Calculated properties

* reaction MoI₄(g) + 4/3 NH₃(g) → Mo(s) + 2/3 N₂(g) + 4 HI(g): RPBE//rev-vdW-DF2 (remark: this method missed its lab check, putting depositions too far uphill) reaction energy without zero-point or thermal corrections 2.20 eV, Δ_rG at 200 °C, p_i = 1 bar for every gas 0.33 eV, Δ_rG at 300 °C, p_i = 1 bar for every gas 0.05 eV, Δ_rG at 400 °C, p_i = 1 bar for every gas -0.24 eV
* reaction RuCl2(CO)3(g) + H2O(g) → Ru(s) + 3 CO(g) + 1/2 O2(g) + 2 HCl(g): rev-vdW-DF2 (remark: this method missed its lab check, putting depositions too far uphill) reaction energy without zero-point or thermal corrections 4.65 eV, Δ_rG at 200 °C, p_i = 1 bar for every gas 2.06 eV, Δ_rG at 300 °C, p_i = 1 bar for every gas 1.59 eV, Δ_rG at 400 °C, p_i = 1 bar for every gas 1.13 eV
* reaction RhCp(CO)2(g) + 1/2 chd(g) → Rh(s) + 1/2 C6H6(g) + CpH(g) + 2 CO(g), chd: 1,3-cyclohexadiene: r2SCAN+rVV10//rev-vdW-DF2 (remark: this method missed its lab check, putting depositions too far uphill) reaction energy without zero-point or thermal corrections 1.40 eV, Δ_rG at 200 °C, p_i = 1 bar for every gas -0.07 eV, Δ_rG at 300 °C, p_i = 1 bar for every gas -0.34 eV, Δ_rG at 400 °C, p_i = 1 bar for every gas -0.61 eV
* reaction Ir(CH2CHCHCH2)Cp(g) + 2 HCHO(g) → Ir(s) + 9/2 C2H2(g) + 2 CO(g) + 3 H2(g): optB88-vdW//rev-vdW-DF2 (remark: this method missed its lab check, putting depositions too far uphill) reaction energy without zero-point or thermal corrections 9.27 eV, Δ_rG at 200 °C, p_i = 1 bar for every gas 3.69 eV, Δ_rG at 300 °C, p_i = 1 bar for every gas 2.71 eV, Δ_rG at 400 °C, p_i = 1 bar for every gas 1.73 eV